Formula & Symmetry & System & Method & Remark & Calculated minimum direct energy gap [eV] \\
\hline
Br6GaRh & C2 & - & HSE06+D3 & - & 3.135 \\
IrMgScSi & F-43m & - & rSCAN & - & 1.325 \\
AlAsGa6Sb6 & Imm2 & +0.5% strain applied along the [100] axis & LDA & doubtful: the gap is so narrow that the bands may be crossed or inverted & 0.022 \\
AuNa3Te2 & R-3c & - & GGA-PBEsol & - & 2.248 \\
HfMgN2 & I4_1/amd & - & mBJ & - & 2.008 \\
YPb2BiO6 & C2/m & on the lattice of YPb2SbO6 & GGA-PBEsol & - & 1.670 \\
Tl3In2Cl2Br3 & Cm & - & LDA & - & 1.176 \\
Na2O6TeTi & R-3 & - & r²SCAN & - & 2.673 \\